First-principles data

## bare (0001)-oriented α-Al2O3 substrate, ordered monolayer of the thiol C6H5F9S (R-SH → RS* + H*, R = 1H,1H,2H,2H-perfluorohexyl, H* on a surface anion), 2-molecule cell, 2.04 molecules/nm²
optB88-vdW on rev-vdW-DF2 geometries results
remark: this kind of calculation missed its lab check; such changes were mostly too negative
change in work function on coating (the step in the vacuum level, with no band bending): 0.18 eV

## electron-attachment-induced fragmentation of vapor-phase SiClI into SiI⁻ and neutral Cl
ωB97M-V//ωB97X-D3(BJ) results
remark: not checked against measurements
thermochemical threshold energy at 0 K: 2.98 eV

## amorphous InGaZnO4 (cooled at 3 K/ps), In atom (bonded to 5 O; to 6 O without the defect; 2.14 Å from the defect) at an O vacancy (charge 0; the missing O was bonded to 3 In; nearest metals In at 1.9 Å, In at 2.0 Å, In at 2.1 Å, Zn at 2.9 Å and Ga at 3.4 Å)
DFT-r2SCAN results
remark: not checked against measurements; a learned potential made the glass; with the core hole its sign may differ
initial-state In 1s binding-energy shift (relative to its element's mean in the defect-free film): 0.11 eV
initial-state In 1s binding-energy shift (relative to the same atom without the defect): 0.73 eV

## a 5-atom Pt cluster on bare β-Mo2N(001), lowest form found, unreacted with the surface
DFT-PBEsol results
remark: the same calculation in r2SCAN+rVV10 missed its lab check; rests on an intact structure that is metastable against reacting with the surface
energy to split into adsorbed clusters of 3 and 2 atoms: 2.21 eV